DFT results

NaPaGeO5 (C2/c, monoclinic) by r²SCAN shifted to the HSE06 gap -> direct absorption onset at α = 1 μm⁻¹ 5.77 eV, computed offset of the absorption onset above the band gap 0.43 eV, direct absorption onset at α = 10 μm⁻¹ 6.03 eV, α at 589 nm (direct transitions only) 0.00 per μm, ideal solar cell efficiency η (thickness L = 0.5 μm, direct absorption) 0.0 %
Mg30NiFeO32 (P4/mmm, tetragonal) by r²SCAN+U shifted to the HSE06 gap -> direct absorption onset at α = 1 μm⁻¹ 4.33 eV, computed offset of the absorption onset above the band gap 0.69 eV, direct absorption onset at α = 10 μm⁻¹ 6.23 eV, α at 589 nm (direct transitions only) 0.00 per μm, ideal solar cell efficiency η (thickness L = 0.5 μm, direct absorption) 0.0 %